Formula  Symmetry  Case  Functional  Remark  Resistivity at 300 K [μΩ cm]
hexagonal Al₃RhMg₃Si₂  P6̄2m  -  PBEsol  -  16
tetragonal RhCaGeSi₂  I4mm  on the lattice of SrRhGeSi2  PBEsol  -  37
rhombohedral ordered In₀.₅Al₀.₅Y₂Zn  R3̄m  -  r2SCAN  -  51
CaAuAl  P-62m  on the lattice of CaCuAl  r2SCAN  -  18
Ta2Ti2GeSi  P4mm  on the lattice of Ta2V2GeSi  PBEsol  -  17
tetragonal Cu₂AuZn₅  I4/mmm  -  r2SCAN  doubtful  5
CaLaAg2As2  P-3m1  -  r2SCAN  -  82
tetragonal AlCuBaSi₂  I4̄m2  -  PBEsol  -  43